First-principles data

K2NbRuO6 in Fm-3m, neutral Nb vacancy, 40-atom cell / r²SCAN+SOC (remark: doubtful) / density of electronic states g(E) within roughly 0.4 eV on either side of the Fermi level 0.273 states/eV per atom
AsB7P4Sb2 in Cm, neutral phosphorus monovacancy (V_P) (site 2 of 4), 28 atoms per supercell / GFN1-xTB (tight binding) (remark: doubtful: the cell, or its vacuum, may be too small for this result) / calculated maximum bandgap in the neighbourhood of the Fermi energy 0.854 eV
Cd3Zn2Se2Te3 in Cm, In substituting for Cd (next to 4 Se), 1 in 9 / PBEsol (remark: doubtful) / substitution energy 0.84 eV
CoGaMo in F-43m / WC / calculated highest occupied to lowest unoccupied eigenvalue gap 0.000 eV
Co2CuNi2Ru2 in Pm / PBEsol / formation energy per atom 0.18 eV/atom
AuSr2 in I4/mcm, neutral nitrogen interstitial (N_i), 24 atoms per supercell / HSE06 / density of electronic states g(E) within roughly 0.4 eV on either side of the Fermi level 0.536 states/eV per atom
Sc3Zn4Al2 in C2/m / PET-OMAD-S (machine-learned potential) / softest optical mode frequency at q = 0 (negative if unstable) 64.39 cm⁻¹
C2Ti2V in C2/m, (001)-oriented surface, 22.1 Å thick layer / r²SCAN / density of electronic states g(E) within roughly 0.2 eV on either side of the Fermi level 0.607 states/eV per atom
CaAg4P2 in P42/mnm / optB88-vdW / density of electronic states g(E) within roughly 0.4 eV on either side of the Fermi level 0.160 states/eV per atom
O6S2Sr in R3 / rVV10 (remark: doubtful) / hole effective mass (harmonic mean over directions) 1.877 m_e
MnCoNi2 in I4/mmm / HSE06 / calculated band gap 0.00 eV
PbSn3Se4 in Cmmm, neutral Pb-on-Sn antisite (site 1 of 2), 32-atom cell, from the pure elements / OFR2 (remark: doubtful: it includes the strain energy of another functional's geometry) / defect formation energy -0.45 eV
NiAu2Zn in P4/mmm, neutral N interstitial, 32-atom cell, from the pure elements / PET-OMat-S (machine-learned potential) / defect formation energy 1.73 eV
As2GaIn5N3P in Cm / r²SCAN / average volume per atom 20.2 Å³ per atom
NbRu6Ta5 in C2/m, neutral tantalum monovacancy (V_Ta) (site 1 of 3), 24 atoms per supercell / MS2 / density of electronic states g(E) within roughly 0.4 eV on either side of the Fermi level 0.709 states/eV per atom
Cl3LiZn in C2/m, neutral xenon interstitial (Xe_i), 30 atoms per supercell / HSE06+D3(BJ) / calculated maximum bandgap in the neighbourhood of the Fermi energy 5.307 eV / calculated highest occupied to lowest unoccupied eigenvalue gap 5.307 eV
Co2Ge4Hf3 in C2/m, gallium substituting for germanium (Ga_Ge) (3-fold site), 1 out of 16 / HSE12 / degree of spin polarisation around E_F 10.02 % / largest atomic spin magnetic moment 1.746 Bohr magnetons
Hf2S4Se2Sn in P3m1, phosphorus substituting for sulfur (P_S) (site 4 of 4), 1 out of 16 / LDA (remark: doubtful: the moment doesn't fit the electron count, so bands are partly filled on this k-mesh) / net μ_spin per cell 0.543 Bohr magnetons / largest atomic spin magnetic moment 0.076 Bohr magnetons
full-Heusler Co2GeMn, platinum substituting for manganese (Pt_Mn), 1 out of 8 / optB86b-vdW (remark: doubtful: it includes the strain energy of another functional's geometry) / substitution energy 1.06 eV
InMgPd14 in P4/mmm, neutral indium-on-palladium antisite (In_Pd) (site 1 of 5), 32 atoms per supercell / HSE06 / density of electronic states g(E) within roughly 0.4 eV on either side of the Fermi level 0.736 states/eV per atom
CoNiSi in Pnma, molybdenum substituting for cobalt (Mo_Co), Mo doping level: 25% / WC / density of electronic states g(E) within roughly 0.4 eV on either side of the Fermi level 0.905 states/eV per atom / degree of spin polarisation around E_F -27.16 % / net μ_spin per cell 2.55 Bohr magnetons / largest atomic spin magnetic moment 0.924 Bohr magnetons
Pd2O3 in Cmmm, neutral Pd interstitial, 30-atom cell, Pd-rich / r²SCAN (remark: doubtful: two programs disagree under PBEsol) / defect formation energy 2.62 eV
BiC4Y8 in C2/m, neutral yttrium monovacancy (V_Y) (site 4 of 4), 26 atoms per supercell / r²SCAN / density of electronic states g(E) within roughly 0.4 eV on either side of the Fermi level 0.559 states/eV per atom
O4Sr2Tc in I4/mmm, (001)-oriented surface, 6.4 Å thick layer / SevenNet-l3i5 (machine-learned potential) / surface energy per unit area 0.63 J m⁻²